Formula  Space group  System  Functional  Remark  Result  experiment
Pd2Au2AgCu2  C2/m, #12  neutral Pd monovacancy, 28-atom cell  DFT-PBEsol  -  density of states within about 0.4 eV of the Fermi level 0.329 states/eV per atom  -
(001) IrNi2 surface  I4/mmm, #139  5.1 Å film  OFR2  -  surface energy 2.4 J/m2  -
(010) MnFe2Ni3 surface  Amm2, #38  5.2 Å film  DFT-HSE06  doubtful  spin polarisation near the Fermi level 14.63 %  -
(110) Nb2Ti3C5 surface  C2/m, #12  8.7 Å film  DFT-PBEsol  -  density of states within about 0.2 eV of the Fermi level 0.329 states/eV per atom  -
YNiB4  I4/mmm  Al substituting for B (3-fold site), 1 in 16  DFT-PBEsol  -  density of states within about 0.4 eV of the Fermi level 0.266 states/eV per atom  -
Hf5RuRh4  -  film, in (110) orientation,, about 9 Å thick, with Co for the outermost Rh  DFT-PBEsol  -  density of states within about 0.2 eV of the Fermi level 0.636 states/eV per atom  -
(010) W2Mo2Co surface  Cm, #8  6.3 Å film  DFT-HSE06  -  work function 3.7 eV  -
AuSn3Sb  P1, #1  neutral Sn interstitial, 30-atom cell, from the pure elements  DFT-r2SCAN  doubtful: it includes the strain energy of another functional's geometry  defect formation energy 1.7 eV  -
MgSiO3 perovskite  -  -  DD-PBE0  -  computed widest gap near the Fermi level 9.521 eV; computed gap between filled and empty levels 9.521 eV  MgSiO3 (enstatite, Pbca): band gap 8.8 eV (300 K, normal-incidence specular reflectance)
ordered Sn0.5Ge0.25Si0.25O2  P2/m, #10  neutral Si monovacancy, 48-atom cell, from the pure elements  MACE-MPA-0 (machine-learned potential)  -  defect formation energy 11.6 eV  -
MgSO4  I-4  -  SCAN  -  onset of strong absorption (10 per μm) 8.544 eV; reflectance at 589 nm 3.148 %; refractive index at 589 nm 1.431; extinction coefficient at 589 nm 0.000; refractive index at 193 nm 1.547; extinction coefficient at 193 nm 0.000  MgSO4 (phase not stated): refractive index 1.56 (293 K)
(110) BeTlCl3 surface  C2/m, #12  6.8 Å film  DFT-HSE06  -  mean distance to the nearest neighbour 2.219 Å; distance between the film's outermost nuclei 5.431 Å; shortest distance between two atoms 1.938 Å  -
Nb5Ge  Cmmm  neutral Nb vacancy (site 2 of 3), 24-atom cell, Ge-rich  DFT-HSE06  doubtful: it includes the strain energy of another functional's geometry  defect formation energy 3.2 eV  -
Ag2HgSiSe3Te  Cm, #8  Br on the Se site (site 2 of 2), 1 in 12  DFT-r2SCAN  -  lattice constant a 8.622 Å; lattice constant b 8.855 Å; lattice constant c 7.191 Å; change in volume per atom 2.891 %  -
Ti5NbCN5  P3m1, #156  -  DFT (LDA)  doubtful: the k-mesh, or the interpolation on it, may be too coarse  density of states within about 0.4 eV of the Fermi level 0.386 states/eV per atom  -
(001) NbPtGe surface  Pnma, #62  11.2 Å film  DFT-PBEsol  -  work function 4.5 eV  -
Ta3B2  P4/mbm, #127  S on the B site, 1 in 12  DFT (LDA)  -  density of states within about 0.4 eV of the Fermi level 0.253 states/eV per atom  -
SrAgSbSe3  P21/m, #11  -  DFT-HSE06  -  mean electron mass 0.24 m_e  -
Ti5Pt4Pd  P4/mmm, #123  -  OFR2  doubtful: it includes the strain energy of another functional's geometry  energy of formation -0.8 eV/atom  -
Ge2ZrF8  C2/m, #12  ultrathin sheet, 1 layer  DFT-HSE06  -  computed band gap 6.0 eV  -
Bi2Sb2Se3Te3  C2/m  neutral Bi-on-Se antisite (6-fold site), 30-atom cell  r²SCAN+D3(BJ)-ATM  -  computed widest gap near the Fermi level 0.264 eV; computed gap between filled and empty levels 0.000 eV  -
(001) MgRuO4 surface  P2/c, #13  5.0 Å film  DFT-HSE06  -  computed band gap 1.3 eV  -
(010) Ti3InN surface  C2/m, #12  6.2 Å film  DFT-HSE06  -  computed band gap 0.0 eV  -
Ga6AsSb5  C2  neutral Sb-on-Ga antisite (site 3 of 3), 36-atom cell, from the pure elements  DFT (LDA)  doubtful: it includes the strain energy of another functional's geometry  defect formation energy 1.5 eV  -